r2SCAN on r2SCAN+rVV10 geometries gives a free-standing (001) slab of monoclinic (P21/c) ZrO₂ with 6 cation layers (2 × 1 lateral supercell, no passivation, Ta_Zr ×1 and N_O ×1 per 54 Å² cell, dopants in the outermost cation plane) (remark: the same calculation in r2SCAN+rVV10 missed its lab check) an E_seg (vs. film center, < 0 favorable) of -0.670 eV per Ta.